At the DFT-r2SCAN level, tetragonal Co2 Fe1 Ga1 (P4/mmm) shows a net moment of 1.27 μB per atom. Measurements on Co2 Fe1 Ga1 (Fm-3m) find a saturation moment per atom of 1.29 μB (at 4.2 or 5 K). At the DFT-PBEsol level, trigonal Cd2 Mg1 S6 Zn3 (P3m1) shows a volume of 21.5 Å³ per atom. At the DFT (LDA) level, cubic Cl3 Cs1 Mn1 (Pm-3m) shows a calculated band gap of 1.94 eV. According to DFT-PBEsol, rhombohedral Mg1 Nd1 O1 P1 (R-3m) has a density of 4.898 g/cm³, a mean distance to the nearest neighbour of 2.383 Å, a lattice constant a of 4.047 Å, a lattice constant c of 30.90 Å and a mean distance from the Mg site to its 4 nearest neighbours of 2.527 Å. At the DFT-r2SCAN level, tetragonal Ca1 Ga3 Li1 (I-4m2) shows a bulk modulus of 53 GPa. At the DFT-r2SCAN level, monoclinic Ag3 Al4 Ir6 Rh3 (Cm) (pressurized to 4 GPa) shows a density of states within about 0.4 eV of the Fermi level of 0.794 states/eV per atom. At the DFT-r2SCAN level, orthorhombic Cs3 H4 Na1 Pd2 (Amm2) shows a mean electron mass of 0.36 electron masses. According to DFT-r2SCAN, hexagonal N8 Pb3 Si3 (P-6) has a volume of 13.8 Å³ per atom. At the DFT (LDA) level, ZrIrAs (P-43m) shows a calculated band gap of 0.00 eV. According to rev-vdW-DF2, HfSe3 (P21/m) (-3% biaxial strain in the (001) plane) has a density of states within about 0.2 eV of the Fermi level of 0.235 states/eV per atom, an energy relative to the unstrained cell of 16.70 meV/atom and a mean in-plane stress, positive in tension of -3.909 GPa. At the DFT-PBEsol level, orthorhombic Ga1 Ge1 Zn2 (Pmma) shows a volume of 16.3 Å³ per atom. At the DFT (LDA) level, RhSeBr (P3m1) shows a volume of 20.8 Å³ per atom.